First-principles data

HfZrSe3Te in P3m1, +2% biaxial strain in the (0001) plane by r2SCAN+rVV10 → lowest zone-center optical phonon frequency (negative if imaginary) 22.26 cm⁻¹
Ni3Ga2Ge in P-3m1 by DFT (PBEsol) → ρλ along the c-axis 10.87 10⁻¹⁶ Ω m², Poisson's ratio (Hill) 0.391, polycrystalline longitudinal elastic wave velocity v_l 4.983 km s⁻¹, transverse elastic wave velocity in the polycrystal 2.108 km s⁻¹, Θ_D (elastic) 309.7 K
Hf2NSe in P63/mmc by DFT (PBEsol) → volume 15.0 A^3/atom
KNa2LaI6 in R3, +1.5% biaxial strain in the (0001) plane by r2SCAN+D3(BJ) → lowest zone-center optical phonon frequency (negative if imaginary) 32.39 cm⁻¹, one-third of the trace of the high-frequency dielectric tensor 3.279, directionally averaged long-wavelength refractive index 1.811, n_e − n_o 0.000
Fe4Al3 in I4/mmm by hybrid DFT (HSE06) → volume 13.3 A^3/atom
Cu2MgGeS2Te2 in Fmm2, #42 by optB88-vdW (remark: doubtful: it includes the strain energy of another functional's geometry) → ΔH_f -0.47 eV per atom
S in P42/mnm by r2SCAN+D3(BJ) (remark: doubtful) → lattice parameter c 2.997 angstrom
Mg2C in Fm-3m, #225, biaxially strained by +3% in the (001) plane by vdW-DF3-opt1 → total energy per atom referenced to zero strain 18.00 meV/atom, average of the two in-plane principal stresses (tension taken as positive) 7.530 GPa